Calculations on the Cu-Cl pair (Cu on Mo's site and Cl on Mo's site) in Mo in Im$\bar{3}$m (supercell of 108 sites, pair 2.40 Å apart on sites 2.73 Å apart, no host atom adjacent to both) with DFT-r2SCAN (remark: this method missed its lab check on indium's pairs in Cu and Ag) yield a pair binding energy (positive when binding is favorable) of 0.269 eV.